| formula | symmetry | case | functional | remark | result |
|---|---|---|---|---|---|
| orthorhombic NiGe | Pnma | Fe_Ni defect, x_Fe = 25% | LDA | - | mean density of states in a window of roughly ±0.4 eV centred on E_F 0.393 states/eV per atom; spin polarization P close to the Fermi level -15.01 %; cell spin magnetic moment 0.829 μB; largest on-site spin moment 1.010 μB |
| AlZrNi₂In | Cmmm | - | GGA-PBEsol | doubtful: the average over energy may be far from the value at the Fermi level itself, and can even change the other way | mean density of states in a window of roughly ±0.4 eV centred on E_F 0.617 states/eV per atom |